Task: estimate the r²SCAN+rVV10 result for CaZnC₄ (P6/mmm).
Answer: formation energy per atom -0.08 eV/atom

Q: What does r2SCAN meta-GGA give for BaHgS₂ (Pmc2₁)?
A: The formation energy per atom is -1.37 eV/atom.

Task: estimate the r²SCANh result for Ti₈SnSi₁₅O₄₈ (P1).
Answer: formation energy per atom -3.06 eV/atom

Task: estimate the r²SCAN+rVV10 result for K₃TaSe₄ (Ama2).
Answer: formation energy per atom -1.26 eV/atom

Task: estimate the r²SCAN+rVV10 result for Pt₈Cu₃Ag₅ (R-3m).
Answer: formation energy per atom -0.12 eV/atom

Q: What does r2SCAN meta-GGA give for Li₃Y₇Ge₂S₈ (P-1)?
A: The formation energy per atom is -1.95 eV/atom.

Q: What does r²SCAN+U give for SrV₁₀O₁₅ (Cmce)?
A: The formation energy per atom is -2.54 eV/atom.

Task: estimate the r2SCAN meta-GGA result for MnSc3Zr4N8 (C222).
Answer: formation energy per atom -1.89 eV/atom